DFT results

formula & space group & system & measured & functional & result \\
\hline
trigonal Ti4Al2CN & P-3m1, #164 & at a pressure of 10 GPa & - & DFT (LDA) & electronic density of states at the Fermi level N(EF) 0.457 states/eV per atom \\
rhombohedral Fe4Ni & R-3m, #166 & at a pressure of 6 GPa & Fe0.8Ni0.2 (alloy) at ambient pressure: saturation moment per atom 2.22 μB & DFT-PBEsol & magnetic moment 1.05 Bohr magnetons per atom \\